low-density non-crystalline InGaZnO4 (mass density 5.53 g/cm³), O atom (neighbours Ga at 1.87 Å (which has 4 O), Zn at 1.89 Å (4 O), In at 2.06 Å (5 O); 3.23 Å from the defect) at an O vacancy (charge 0; the missing O was bonded to 1 Ga and 3 Zn; nearest metals Zn at 1.7 Å, Ga at 1.8 Å, Zn at 2.2 Å, Zn at 3.3 Å and Zn at 3.5 Å)
functional: r2SCAN with a full core hole
remark: such values missed their lab check; a learned potential made the glass
O K-edge absorption onset shift relative to the same atom without the defect: -0.82 eV
change in oxygen K-edge X-ray absorption centroid energy from that of the same atom without the defect: 0.26 eV